Computed values

At the PBEsol ΔSCF on HSE06 geometries level, a Si atom (bonded to 4 O at 1.60 to 1.61 Å; 4.0 Å into the amorphous SiO2 from the interface) in a stack of nitrided SiO2 on Si(001) (remark: atoms' shifts narrowly missed their lab check; one small model of the interface; the frozen core made Si's shifts 12% too large in test molecules; includes this model's interface dipole) shows a core-level Si 2p binding-energy shift (relative to the mean line inside the Si) of 3.51 eV, an initial-state part of the Si 2p shift (relative to the mean line inside the Si) of 1.28 eV and a final-state (screening) part of the Si 2p shift (relative to the mean line inside the Si) of 2.23 eV.